- tetragonal Zr8Co3Ni [P422]: PET-OMat-S (machine-learned potential) compression modulus 105 GPa
- orthorhombic PbMgSnTe3 [Imm2]: r2SCAN heat of formation -0.56 eV/atom
- tetragonal CaPtAl3 [I4mm]: HSE06 heat of formation -0.75 eV/atom
- orthorhombic ScAgGaSn [Pmmm]: LAK heat of formation -0.26 eV/atom